Computed values

DFT-HSE06 run on N replacing O near the interface between an Al2O3 overlayer and Al0.25Ga0.75N(0001), 4.5 Å into the amorphous Al2O3 from interface 2, the N face, (000-1), of Al0.25Ga0.75N against Al2O3, at a site bonded to 3 Al (remark: one site in one model) finished: total spin moment in charge state 0 = 1 Bohr magnetons, N–Al bond length, the shortest bond of the N atom, in charge state 0 = 1.866 Å, IAO partial charge on N (charge state 0) = -0.74 e, largest Hirshfeld-projected spin on any one atom, an N atom, charge state 0 = 0.76 Bohr magnetons
DFT-HSE06 run on As vacancy near the heterointerface of Al0.25Ga0.75As grown pseudomorphically on GaAs(001), 3.5 Å into the GaAs from interface 1, at a site bonded to 4 Ga (remark: one site in one model) finished: total spin moment in charge state +1 = 0.00 Bohr magnetons, smallest Ga-Ga interatomic distance across the vacant site (charge state +1) = 2.95 Å
RPBE-D3(0) on r2SCAN+rVV10 geometries run on isolated O2 molecule on free-standing monolayer 1H-MoS2 with two missing S atoms, one from each face and as near each other as the lattice allows, in its physisorption well (remark: the molecule can also react with the sheet) finished: net spin magnetic moment μs = 2 Bohr magnetons
DFT-HSE06 run on an O vacancy near the interface of Al2O3 on In-terminated InP(001), 5.8 Å into the amorphous Al2O3 from interface 1, the upper cation-terminated (001) face of InP against Al2O3, at a site bonded to 3 Al (remark: one site in one model) finished: total spin moment in charge state +1 = 1 Bohr magnetons, smallest Al-Al interatomic distance across the vacant site (charge state +1) = 3.28 Å, largest Hirshfeld-projected spin on any one atom, an Al atom, charge state +1 = 0.27 Bohr magnetons
DFT-HSE06 run on Ga vacancy near the interface of SiO2 on the polar faces of Al0.25Ga0.75N, 3.9 Å into the Al0.25Ga0.75N from interface 2, the N face, (000-1), of Al0.25Ga0.75N against SiO2, at a site bonded to 4 N (remark: one site in one model; a broken-symmetry spin state) finished: total spin moment in charge state +1 = 0.00 Bohr magnetons, smallest N-N interatomic distance across the vacant site (charge state +1) = 3.47 Å, largest Hirshfeld-projected spin on any one atom, an N atom, charge state +1 = -0.77 Bohr magnetons
DFT-HSE06 run on substitutional In on an Si site near the amorphous SiO2/amorphous InGaZnO4 interface, 0.3 Å into the amorphous SiO2 from interface 2, at a site bonded to 4 O (remark: one site in one model) finished: total spin moment in charge state -1 = 0.00 Bohr magnetons, In–O bond length, the shortest bond of the In atom, in charge state -1 = 1.966 Å, IAO partial charge on In (charge state -1) = 1.28 e
DFT-HSE06 run on vacant Si site near the boundary between Al2O3 and a Si(001) substrate, 4.6 Å into the Si from interface 2, the lower (001) face of Si against Al2O3, at a site bonded to 4 Si (remark: one site in one model) finished: total spin moment in charge state +1 = 1 Bohr magnetons, smallest Si-Si interatomic distance across the vacant site (charge state +1) = 2.77 Å, largest Hirshfeld-projected spin on any one atom, an Si atom, charge state +1 = 0.44 Bohr magnetons
r2SCAN+rVV10 run on free-standing graphene with a divacancy whose 4 rim atoms are replaced by N and O in turn, in a periodic sheet of 70 atoms finished: net spin magnetic moment μs = 0.00 Bohr magnetons, radius of the widest straight channel through the sheet (to the nuclei) = 1.88 Å, out-of-plane buckling = 0.01 Å, largest displacement of an atom as the defect relaxes = 0.11 Å
DFT-HSE06 run on a regular Si-Si bond with added 2 F near the interface of SiO2 on Si0.75Ge0.25(001) strained to Si, 1.5 Å into the Si0.75Ge0.25 from interface 1 (remark: one site in one model) finished: total spin moment in charge state +1 = 1 Bohr magnetons, largest Hirshfeld-projected spin on any one atom, an Ge atom, charge state +1 = 0.50 Bohr magnetons
DFT-HSE06 run on near-interfacial In_i defect in an a-Al2O3/a-InGaZn4O7 stack, 6.4 Å into the amorphous InGaZn4O7 from interface 1, bonded to 5 O at charge +3 (remark: one site in one model; the defect moves or rebonds away from this site) finished: total spin moment in charge state +3 = 0.00 Bohr magnetons, In–O bond length, the shortest bond of the In atom, in charge state +3 = 2.036 Å, IAO partial charge on In (charge state +3) = 1.11 e
DFT-HSE06 run on O-deficient site (V_O) with added N close to the a-Al2O3/a-InGaZnO4 interface, 2.5 Å into the amorphous InGaZnO4 from interface 2 (remark: one site in one model; the defect moves or rebonds away from this site) finished: total spin moment in charge state +5 = 0.00 Bohr magnetons, N–O bond length, the shortest bond of the N atom, in charge state +5 = 1.220 Å, IAO partial charge on N (charge state +5) = 0.39 e
DFT-HSE06 run on an O vacancy with added 2 H near the interface of orthorhombic Hf0.5Zr0.5O2(100) on amorphous SiO2, 1.9 Å into the amorphous SiO2 from interface 1 (remark: one site in one model; the passivant doesn't stay bonded at the defect) finished: total spin moment in charge state +2 = 0.00 Bohr magnetons
DFT-HSE06 run on an O vacancy with added 2 F near the interface of Si4O5N2 on Si(001), 0.6 Å into the amorphous Si4O5N2 from interface 1 (remark: one site in one model; its depth differs with its charge) finished: total spin moment in charge state 0 = 0.00 Bohr magnetons
DFT-HSE06 run on interstitial C near the interface of SiO2 on 4H-SiC(11-20), 4.6 Å into the amorphous SiO2 from interface 2, bonded to 1 O + 1 Si at charge +2, bonded to 1 O + 2 Si at charge -2 (remark: one site in one model; its rebonding leaves an atom further out short of a bond) finished: total spin moment in charge state +2 = 0.00 Bohr magnetons, C–O bond length, the shortest bond of the C atom, in charge state +2 = 1.109 Å, IAO partial charge on C (charge state +2) = 0.33 e
rev-vdW-DF2 on r2SCAN+rVV10 geometries run on one Cl atom on a suspended h-BN monolayer with a six-atom vacancy formed by removing one ring, where it lands finished: net spin magnetic moment μs = 1 Bohr magnetons
DFT-HSE06 run on interstitial O near the interface of SiO2 on Si(111), 0.7 Å into the Si from interface 2, bonded to 2 Si at charge 0, bonded to 2 Si at charge -2 (remark: one site in one model; the defect moves or rebonds away from this site) finished: total spin moment in charge state 0 = 0.00 Bohr magnetons, O–Si bond length, the shortest bond of the O atom, in charge state 0 = 1.611 Å, IAO partial charge on O (charge state 0) = -0.90 e
HSE06+D3(BJ) run on interstitial O near the interface of amorphous Al2O3 on monolayer MoS2, 2.1 Å into the amorphous Al2O3 from interface 1, bonded to 1 Al + 1 O at charge +2, bonded to 2 Al + 1 H at charge -2 (remark: one site in one model) finished: total spin moment in charge state +2 = 0.00 Bohr magnetons, shortest bond length of the O atom, to O, charge state +2 = 1.480 Å, IAO partial charge on O (charge state +2) = -0.46 e
RPBE-D3(0) on r2SCAN+rVV10 geometries run on one oxygen atom on suspended monolayer 1H-MoS2 with a single top-side sulfur vacancy, at the transition state for passing through (remark: bonds of the sheet break open; the guest pulls one of the sheet's atoms from its place) finished: net spin magnetic moment μs = 2 Bohr magnetons
DFT-HSE06 run on O vacancy with added 2 H near the interface of Al-doped HfO2/SiO2 on Si(001), 0.5 Å into the amorphous SiO2 from interface 2, the first interface of SiO2 with HfO2 (remark: one site in one model) finished: total spin moment in charge state 0 = 0.00 Bohr magnetons
DFT-HSE06 run on N_O with added H near the a-HfO2/a-InGa3Zn2O8 interface, 2.3 Å into the amorphous InGa3Zn2O8 from interface 1 (remark: one site in one model; the passivant doesn't stay bonded at the defect; its depth differs with its charge) finished: total spin moment in charge state +4 = 0.00 Bohr magnetons
DFT-HSE06 run on boron substituting for silicon with added hydrogen close to the interface between Si3N4 and Si(001), 0.7 Å into the Si from interface 1 (remark: one site in one model) finished: total spin moment in charge state +1 = 1 Bohr magnetons, largest Hirshfeld-projected spin on any one atom, an Si atom, charge state +1 = 0.19 Bohr magnetons
DFT-HSE06 run on P vacancy (V_P) near the heterojunction of pseudomorphic In0.5Ga0.5As with InP(001), 2.3 Å into the InP from interface 1, at a site bonded to 4 In (remark: one site in one model) finished: total spin moment in charge state -1 = 0.00 Bohr magnetons, smallest In-In interatomic distance across the vacant site (charge state -1) = 3.08 Å
DFT-HSE06 run on As vacancy near the Al2O3/GaAs(001) interface with As termination, 0.7 Å into the GaAs from interface 1, the upper As-terminated (001) face of GaAs against Al2O3, at a site bonded to 2 Al + 2 Ga (remark: one site in one model; the defect moves or rebonds away from this site) finished: total spin moment in charge state +1 = 0.00 Bohr magnetons, smallest Ga-Ga interatomic distance across the vacant site (charge state +1) = 2.46 Å
DFT-HSE06 run on an O vacancy with added F near the interface of amorphous ZrO2 on amorphous Al2O3, 5.2 Å into the amorphous Al2O3 from interface 1 (remark: one site in one model) finished: total spin moment in charge state +2 = 1 Bohr magnetons, F–Al bond length, the shortest bond of the F atom, in charge state +2 = 1.786 Å, IAO partial charge on F (charge state +2) = -0.47 e, largest Hirshfeld-projected spin on any one atom, an O atom, charge state +2 = 0.79 Bohr magnetons